Calculated properties

Crystal & Space group & System & Method & Remark & Result \\
\hline
YAG (yttrium aluminum garnet) & - & silver substituting for yttrium & r2SCAN with HSE06 band edges & - & minimum stable charge q$_{min}$ -2 e \\
α-aluminium oxide & - & defect pair of zinc substituting for aluminum and fluorine substituting for oxygen, in its lowest form at each charge & HSE06 & not checked against measurements & defect relaxation volume for q = 0 6.1 Å3; slope of the defect formation energy versus biaxial strain in the (001) plane (tensile positive) for charge state 0 -167 meV/%; lowest slope of formation energy vs. tensile strain among defect orientations, uniaxial stress along [100], charge 0 -79 meV/%; strain derivative of the defect formation energy for uniaxial stress along [100] (tensile strain positive), charge state 0, maximum over defect orientations -44 meV/% \\
rutile GeO2 (P42/mnm) with Sb on 6.25% of the Ge sites (2.2×10²¹ cm⁻³) & - & periodic array of neutral dopants, at the undoped r2SCAN lattice & r2SCAN & the same calculation in HSE06 missed its lab check & spin-orbit-induced relative change in m*$_{opt}$ of the undoped host at equivalent rigid-band electron doping 0.0 % \\
S(O)$_{2}$(OH)(OOH) + GeH$_{4}$ → H$_{2}$SO$_{4}$ + GeH$_{3}$(OH) (in water) & - & undissociated molecules at 1 mol/L in pure water, no explicit solvent & DLPNO-CCSD(T)/CBS//B3LYP-D4 plus ωB97M-V/SMD solvation & checked against only a few measurements & free energy of reaction ΔG$_{r}$ (T = 25 °C) -385.5 kJ/mol \\
zirconium monocarbide & Fm$\bar{3}$m, #225 & hafnium diffusing by the vacancy mechanism, on Zr's site, paired with a vacancy of Zr, rich limits set by the pure elements or spontaneous vacancies, ignoring other compounds & optB86b-vdW on r2SCAN geometries & the same calculation in r2SCAN missed its lab check; a lower resting form isn't counted; a lower path may be missing; diffusion in real samples may be far faster & Q with thermal equilibrium vacancies (Zr-rich limit) 12.47 eV; Q with thermal equilibrium vacancies (C-rich limit) 11.28 eV \\
Cu grain-boundary diffusion in the Σ = 11 (332)[1$\bar{1}$0] symmetric tilt GB of FCC Al & - & - & PBEsol & the same calculation in r2SCAN missed its lab check & activation energy Q for diffusion parallel to [1$\bar{1}$0], incl. any defect formation 0.58 eV; activation energy Q for diffusion parallel to [11$\bar{3}$], incl. any defect formation 1.39 eV \\
amorphous GaZnO_x (Ga/Zn = 1/5) & - & O atom (bonded to 4 Zn; 3.37 Å from the defect) at an O vacancy (charge +2; the missing O was bonded to 1 Ga and 3 Zn; nearest metals Zn at 1.8 Å, Zn at 2.1 Å, Zn at 2.3 Å, Ga at 2.5 Å and Zn at 3.2 Å) & r2SCAN & not checked against measurements; a learned potential made the glass; without the cell's charged background, about 0.2 eV higher per unit of positive charge; with the core hole its sign may differ & initial-state O 1s core-level binding energy shift relative to the O average in the defect-free film 0.23 eV; O 1s binding energy shift in the initial-state approximation, relative to the same atom without the defect 0.41 eV \\
monoclinic HfO$_{2}$($\bar{1}$11) hydroxylated to 2.3 bridged and 2.3 terminal OH groups/nm² & - & C atom (in C9H16HfN2; bonded to 3 H and N; one of 3 alike) of the adsorbed product of the step O-Hf(C5H5)(NMe2)2* + O → O-Hf(C5H5)(NMe2)(NMeCH2)* + OH (earlier: HfCp(NMe2)3 binds at O-H and loses NMe2 as HNMe2), coverage 0.76 per nm² & r2SCAN ΔSCF on r2SCAN+rVV10 geometries & its lab check passed, but had no case like this; the product may have lower forms & BE(C 1s) relative to E$_{vac}$ of the surface prior to adsorption (single-line experimental calibration) 290.30 eV \\
a-In–Ga–Zn–O with cation ratio In:Ga:Zn = 1:4:1 & - & In atom (bonded to 5 O and 1 H; to 6 O without the defect; 2.02 Å from the defect) at an O vacancy holding one H (charge -1; as H on metal; the missing O was bonded to 1 In, 1 Ga and 1 Zn; nearest metals Ga at 1.7 Å, In at 2.0 Å, Zn at 2.2 Å, Ga at 3.2 Å and Ga at 3.7 Å) & HSE06 on r2SCAN geometries & such values missed their lab check, which had only other elements; a learned potential made the glass; metals trap two of the electrons, and in HSE06 such forms are almost never as stable as charge +1 & ¹¹⁵In C_Q -196 MHz \\
HfSi2 & Cmcm & free-standing 1.09 nm thick (001) film, 6 atomic layers & RPBE on rescaled r2SCAN geometries & this method missed its lab check on elements' work functions & work function Φ 4.14 eV \\
short-circuited Ru(0001)/Pca2_1-HfO$_{2}$(111)/Ru(0001) heterostructure & - & 10 cation planes thick, hcp Ru strained to fit the film, abrupt single-domain model, polarization counted from cubic fluorite, at the interface that the polarization points away from & r2SCAN+rVV10 & not checked against measurements & areal number density of film O to electrode Ru contacts 11.1 per nm²; minimum distance between O in the film and Ru in the electrode 1.98 Å; average O(film)–Ru(electrode) contact distance 2.21 Å; areal number density of film Hf to electrode Ru contacts 33.4 per nm²; minimum distance between Hf in the film and Ru in the electrode 2.97 Å; average Hf(film)–Ru(electrode) contact distance 3.44 Å \\
GaAs & F-43m & Mg on Ga's site at the Ga core of the Frank partial of vacancy type, Burgers vector 1/3⟨111⟩, line along ⟨110⟩, fault plane (111), lowest core structure found, one defect per 16.0 Å of line & r2SCAN & - & nearest-neighbor distance of Mg in bulk, q = -1 2.54 Å; net charge on the magnesium atom from Löwdin population analysis, for the bulk defect with total charge -1 1.43 e \\
initially bare Au(111), after adsorbing 1.1 F per nm² & - & reaction F(g) → F(surface), 0.87 nm² cell & rev-vdW-DF2//r2SCAN+rVV10 & r2SCAN+rVV10 missed its lab check & mean ΔE$_{rxn}$ from zero up to this coverage -2.92 eV \\
α-cristobalite SiO$_{2}$(101) surface with 4.9 single silanol groups per nm² & - & Ru atom (in HORu; bonded to O, and to O of the surface) of the adsorbed product of the step O-Ru(C5H5)* + H2O + H2O → O-Ru(OH)* + CpH + H2O (earlier: RuCp2 binds at O-H and loses Cp as CpH), coverage 0.61 per nm² & r2SCAN ΔSCF on r2SCAN+rVV10 geometries & not checked against measurements; the product may have lower forms; less sure, as electrons probably drifted into a level that the hole pulls down; about the mean of a spin-split line; functionals disagree widely; less sure for a transition metal in a compound & core-level Ru 3d5/2 binding-energy shift (relative to Ru bonded to 10 C in gaseous RuCp2) 2.58 eV; final-state (screening) part of the Ru 3d5/2 shift (relative to Ru bonded to 10 C in gaseous RuCp2) 0.39 eV \\
low-density amorphous InGaZnO$_{4}$ (4.75 g/cm³) & - & In atom (neighbours O at 2.05, 2.08, 2.09 and 2.13 Å; H at 2.33 Å; nearest metal Ga at 3.08 Å; 2.27 Å from the defect) at an O vacancy holding one H (charge 0; as H on metal; the missing O was bonded to 2 In and 1 Ga; nearest metals Ga at 1.8 Å, In at 2.3 Å, Zn at 2.9 Å, In at 3.0 Å and Ga at 3.1 Å) & HSE06 on r2SCAN geometries & a learned potential made the glass; this form is never the stable one in HSE06 & s-orbital spin population in the atom's PAW sphere 0.003 electrons; p-electron spin moment of the atom within its PAW sphere 0.001 electrons; n$_{d}$↑ − n$_{d}$↓ in the atom's PAW sphere 0.000 electrons \\
gaseous BCl(NMe2)2 & - & name: chlorobis(dimethylamino)borane & binary-encounter-Bethe (BEB) theory on G0W0 levels//ωB97X-D3(BJ) & not checked against measurements & energy of the electron-impact ionisation cross-section maximum 73 eV \\
zinc-blende cadmium(II) sulfide & F$\bar{4}$3m, #216 & gold interstitial, in the growth that favours it most, with chemical potentials relative to the elements of 0 eV for Au & r2SCAN with HSE06 band edges & a lower state may be missing; the defect may not keep this charge in a larger cell; not checked against measurements & defect formation energy at the valence band maximum (q = +2) 0.69 eV \\
a bilayer of H-WSTe (S-W-Te from the bottom) on H-WSTe (Te-W-S from the bottom) in AbA BcB stacking & - & sites lettered from the bottom, anions in capitals & rev-vdW-DF2 & not checked against measurements & Δφ (electrostatic potential in vacuum, above minus below) -86.6 mV; rigid-layer shear mode frequency 15.7 cm-1; out-of-plane rigid-layer mode frequency 27.2 cm-1; ΔE$_{VB}$ at K (two highest valence bands) 88 meV; avg. ESP at upper-layer atoms minus avg. ESP at lower-layer atoms -86.5 mV \\
decomposition of adsorbed W(CH$_{3}$)(CH) to adsorbed W(CH$_{3}$) and adsorbed CH on the W(110) surface & - & - & rev-vdW-DF2 & - & d$_{TS}$(W-C), breaking bond 4.16 Å; imaginary frequency of the transition state (magnitude, rigid slab) 154 cm-1; net QTAIM charge on the adsorbate in the transition state -0.93 e; zero-point energy contribution to the forward activation barrier 0.00 eV \\
grain boundary diffusion of Ru along the Σ5 (310)[001] symmetric tilt grain boundary in fcc Ir & - & - & r2SCAN & this method missed its lab check & excess energy of Ru on a substitutional site over the most favorable Ru configuration there 0.00 eV; energy of the Ru interstitial/interstitialcy relative to the lowest-energy Ru configuration there 1.66 eV \\
polar orthorhombic (Pca2_1) HfO$_{2}$, La on 12.5% of cation sites, Si on 6.25% of cation sites, compensating O vacancies on 3.12% of O sites & - & stress-free, one quasi-random Hf26La4Si2O62 cell & r2SCAN+rVV10 & - & mean strain-clamped static permittivity, electronic plus ionic 23.8; ε$_{11}$^S (static, a = long axis) 22.0; strain-clamped static dielectric constant ε$_{bb}$ 25.3; static dielectric constant parallel to the polarization axis c at constant strain 24.3 \\
uncovered (100) face of copper & - & N atom (bonded to 2 C and Si, and to Cu of the surface) of intact adsorbed SiMe3(NMe2), coverage 0.99 per nm² & PBEsol ΔSCF on r2SCAN+rVV10 geometries & its lab check passed, but had no case like this; the hole is probably overscreened in this small cell & N 1s binding energy (referenced to the Fermi level, calibrated to one measured line) 399.31 eV \\
dissociation of adsorbed Si$_{2}$H$_{6}$ into SiH$_{3}$SiH$_{2}$* and H* on Si-terminated CoSi$_{2}$(111) bearing 1.8 PF$_{3}$ per nm² & - & 1.12 nm² cell & harmonic transition-state theory on optB88-vdW//rev-vdW-DF2 & the same calculation in rev-vdW-DF2 missed its lab check on clean surfaces' barriers; an adsorbed state may be short-lived; the barrier may be far too high, as the top wasn't joined to the reactant; no saddle, as the path falls straight to the products & common logarithm of the rate constant of the back reaction in s⁻¹ per site, at 300 °C and unit coverages 4.2 \\
α-molybdic oxide & Pnma, #62 & boron substituting for molybdenum, with the pure elements as reservoirs & r2SCAN+rVV10 with HSE06 band edges & not checked against measurements & defect formation energy with E$_{F}$ halfway between the VBM and CBM 3.91 eV; favored charge state for the Fermi level at the gap center 1 e \\
N on O's site near the interface of amorphous SiO2 on amorphous InGaZnO4 & - & 5.5 Å into the amorphous SiO2 from interface 1, at a site bonded to 2 Si & r2SCAN & one site in one model; not converged with the cell's size; the same calculation in HSE06 missed its lab check & effective correlation energy U_eff at charge state +1 -0.70 eV \\
the aqueous cleavage of the Ti-O bond of Ti(OH)3-OSi(OH)3 (a cluster model of a silicate of Ti) by HCl & - & 3 further explicit waters, etchant at 1 mol/L, its parts already together, a path on which the metal first binds the new group & PBE0-D3(BJ)/SMD//B3LYP-D4 & this method missed its lab check; includes the metal's uptake of water; the metal may hold too few waters; forms with a further bridge, which can be much lower, were left out & complexation free energy at 25 °C (reactant complex minus separated reactants) -23.9 kJ/mol; relative free energy of the second transition structure (H transfer) at 25 °C, with the sum of the isolated reactants set to zero 14.1 kJ/mol; Gibbs free energy of the second intermediate (bond intact, new non-water ligand on the metal) relative to the separated reactants at 25 °C 8.6 kJ/mol; G$_{rel}$ of the product complex (25 °C, reference: infinitely separated reactants) 3.2 kJ/mol \\
bixbyite indium sesquioxide & - & defect pair of an indium-site vacancy and fluorine substituting for oxygen, on the In site with 6 O neighbours at a mean 2.19 Å, net spin 2 μB at charge +2 and 1 μB at charge +1 & r2SCAN & the same atoms are lower as another defect; one charge would lose its carrier to a band; this method missed its lab check & (2+/1+) charge transition level above the VBM -0.02 eV; (2+/1+) charge transition level below the CBM 1.69 eV \\
tetragonal (P42/nmc) Hf0.75Zr0.25O2 with Ti on 6.25% of the cation sites & - & stress-free, one quasi-random Hf23Zr7Ti2O64 cell & r2SCAN+rVV10 & not checked against measurements & shortest cell edge in the pseudocubic setting 5.051 Å; intermediate axis length of the pseudocubic unit cell 5.052 Å; longest edge of the pseudocubic cell 5.195 Å \\
near-interface V_As in a pseudomorphic In$_{0.5}$Ga$_{0.5}$As/InP(001) heterostructure & - & 3.7 Å into the In0.5Ga0.5As from interface 1, at a site bonded to 2 Ga + 2 In & TASK & one site in one model; the same calculation in HSE06 missed its lab check & effective correlation energy U_eff at charge state +2 -0.54 eV; effective correlation energy U_eff at charge state +1 1.45 eV \\
C & Fd-3m & Mg on C's site next to O on C's site, charge -1, spin 1/2, about Cs symmetry, nucleus: C with 4 C at 1.53 to 1.55 Å, 2.34 Å from the atom with the most spin & HSE06 & - & smallest-magnitude principal value of the ¹³C hyperfine tensor 23.3 MHz; middle principal component of the carbon-13 HFC tensor (ordered by magnitude) 24.0 MHz; largest-magnitude principal value of the ¹³C hyperfine tensor 32.8 MHz; part of the ¹³C hyperfine constant a$_{iso}$ due to core-electron spin polarization -2.38 MHz \\
the product complex of the gas-phase protolysis GaClF2 + HCl → GaCl2F + HF & - & singlet & ωB97X-D3(BJ) & - & ΔS with respect to the free reactants at 298 K and 1 bar -117.0 J/(mol K); Hirshfeld charge of the first reactant fragment -0.04 e \\
thermal ScBr$_{3}$–SiH$_{2}$Cl$_{2}$ ALD of ScSi onto a ScSi(010) slab terminated by both Sc and Si (axes c < a < b) & - & doses: 10 Pa for 2 s then 100 Pa for 10 s, with 5 s purges & a mean-field microkinetic model on RPBE//rev-vdW-DF2 (worse than guessing on published processes) & this model missed its lab check; the model has no silicide that is richer in Si; some by-products' volatility is assumed; no growth of ScSi; that may be false, as this functional puts deposition too far uphill & net growth per cycle of scandium at a deposition temperature of 100 °C 0.00 atoms/nm²; net growth per cycle of scandium at a deposition temperature of 200 °C 0.00 atoms/nm²; net growth per cycle of scandium at a deposition temperature of 300 °C 0.00 atoms/nm²; net growth per cycle of scandium at a deposition temperature of 400 °C 0.00 atoms/nm² \\